{"compound": "Ba2SBr2", "space_group": "R-3m, No. 166", "method": "evGW0@r2SCAN", "computed smallest direct gap [eV]": 5.611}
{"compound": "dicesium uranyl tetrachloride (Cs2UO2Cl4)", "space_group": "C2/m, No. 12", "method": "HSE", "computed smallest direct gap [eV]": 4.232}
{"compound": "tetragonal zircon BVO", "system": "+1.6% equibiaxial strain in (100), other strain components zero", "method": "r²SCAN", "computed smallest direct gap [eV]": 2.984}
{"compound": "PbSnSe2", "space_group": "Amm2", "method": "r2SCAN+rVV10", "computed smallest direct gap [eV]": 0.826}
{"compound": "Ca2Ga2O5", "space_group": "Ima2, No. 46", "system": "uniaxial strain ε = +1.2% along [010]", "method": "HSE", "computed smallest direct gap [eV]": 3.885, "optical transition energy (median) [eV]": 10.86}
{"compound": "Cs2LiNF6", "space_group": "Fm-3m, No. 225", "system": "at p = 6 GPa", "method": "WC", "computed smallest direct gap [eV]": 3.060}
{"compound": "Cs2Pb2AsP", "space_group": "R3m, No. 160", "method": "HSE", "computed smallest direct gap [eV]": 0.985, "direction-averaged hole mass mh (harmonic mean) [m0]": 0.422}
{"compound": "SbGaS2Se", "space_group": "Cmc2_1, No. 36", "method": "B1WC", "computed smallest direct gap [eV]": 2.342, "optical transition energy (median) [eV]": 5.077}